DFT results

crystal	case	theory	remark	initial-state Ga 1s core-level binding energy shift relative to the Ga average in the defect-free film [eV]	defect-induced initial-state shift in the Ga 1s binding energy of the same atom [eV]
amorphous InGaZnO4 of low density (4.75 g/cm³)	Ga atom (bonded to 4 O; 3.64 Å from the defect) at an O vacancy holding one H (charge -1; as H on metal; the missing O was bonded to 2 In and 1 Zn; nearest metals In at 2.1 Å, In at 2.1 Å, Zn at 2.2 Å, Zn at 2.7 Å and Zn at 3.6 Å)	r²SCAN	not checked against measurements; a learned potential made the glass; metals trap two of the electrons, and in HSE06 such forms are almost never as stable as charge +1; without the cell's charged background, about 0.2 eV higher per unit of positive charge; with the core hole its sign may differ	-0.07	0.04
am-Ga$_{2}$O$_{3}$	Ga atom (bonded to 5 O; 3.96 Å from the defect) at an O vacancy (charge 0; the missing O was bonded to 3 Ga; nearest metals Ga at 1.4 Å, Ga at 1.5 Å, Ga at 2.3 Å, Ga at 3.2 Å and Ga at 3.6 Å)	r²SCAN	not checked against measurements; a learned potential made the glass; with the core hole its sign may differ	-0.09	-0.03